First-principles data

hexagonal Ru₂GeO in P6̄m2, #187; GGA-PBEsol; density 9.899 g/cm³; mean distance to the nearest neighbour 2.347 Å; lattice constant a 2.854 Å; lattice constant c 13.83 Å; mean distance from the Ge site to its 6 nearest neighbours 2.493 Å